First-principles data

Q: What does DFT (PBEsol) give for Cu$_{3}$Ru (Pmmm, orthorhombic)?
A: The E$_{form}$ is 0.23 eV/atom.

Task: estimate the HSE06 hybrid DFT result for inverse spinel dicadmium stannate (Imma, orthorhombic) (remark: doubtful: it includes the strain energy of another functional's geometry).
Answer: E$_{form}$ -1.37 eV/atom

Task: estimate the optB86b-vdW result for Nb8Sn (Fmmm) (remark: doubtful: it includes the strain energy of another functional's geometry).
Answer: E$_{form}$ -0.04 eV/atom

Q: What does r2SCAN meta-GGA give for Cu$_{2}$In$_{2}$OS$_{3}$ (Cm, monoclinic)?
A: The E$_{form}$ is -0.66 eV/atom.

Q: What does DFT (PBEsol) give for S$_{3}$SbY (P2$_{1}$/m, monoclinic)?
A: The E$_{form}$ is -1.21 eV/atom.

Q: What does DFT (PBEsol) give for Ga$_{5}$N$_{3}$O$_{3}$ (Pmm2, orthorhombic)?
A: The E$_{form}$ is -1.12 eV/atom.

Q: What does mBEEF give for AuKTe (F$\bar{4}$3m, cubic)?
A: The E$_{form}$ is -0.45 eV/atom.

Q: What does DFT-LDA give for Cl$_{2}$H$_{4}$LuS$_{4}$Y (Pm, monoclinic) (remark: doubtful: it includes the strain energy of another functional's geometry)?
A: The E$_{form}$ is -1.30 eV/atom.

Task: estimate the DFT (PBEsol) result for MgZrAuAg (F-43m).
Answer: E$_{form}$ -0.43 eV/atom

Q: What does DFT (PBEsol) give for La$_{3}$OSc (Pm$\bar{3}$m, cubic)?
A: The E$_{form}$ is -1.18 eV/atom.

Q: What does HSE06 hybrid DFT give for WNi3MgZn (I4/mmm)?
A: The E$_{form}$ is -0.07 eV/atom.

Task: estimate the r2SCAN+D4+SOC result for AgSSbSe$_{2}$ (Cmc2$_{1}$, orthorhombic) (remark: doubtful: it includes the strain energy of another functional's geometry).
Answer: E$_{form}$ -0.08 eV/atom

Task: estimate the r2SCAN+D3(BJ) result for NSnY$_{2}$ (R$\bar{3}$m, rhombohedral).
Answer: E$_{form}$ -1.37 eV/atom

Q: What does r2SCAN meta-GGA give for Cu3S (Cmcm) (remark: doubtful: it relaxed to a cell whose proportions differ from the given one's by over 8%)?
A: The E$_{form}$ is 0.06 eV/atom.

Q: What does PET-OMAD-S (machine-learned potential) give for C$_{4}$Si$_{2}$TaTi (P3m1, trigonal)?
A: The E$_{form}$ is -0.07 eV/atom.

Q: What does DFT-LDA give for CaO$_{6}$Sc$_{2}$Zr (R3, rhombohedral) (remark: doubtful: it includes the strain energy of another functional's geometry)?
A: The E$_{form}$ is -3.77 eV/atom.